First-principles data

DFT-PBEsol gives the V_Al^0 defect (site 1 of 4) in CuAl7 (No. 47) (supercell of 32 atoms, under aluminum-rich conditions) an energy of formation of 0.64 eV.
PET-OMat-S (machine-learned potential) predicts that the V_Te^0 defect in PdTeSe (No. 156) (pure-element reservoirs, 27-atom supercell) has an energy of formation of 1.39 eV.